Task: estimate the r2SCAN+rVV10 result for WMnSe4 [C2/m].
Answer: net magnetic moment μ 0.43 Bohr magnetons per atom

Task: estimate the HSE06 result for monoclinic AgCu5Ni2 [C2/m] ((010) plane strained biaxially by -1%).
Answer: calculated E_g 0.00 eV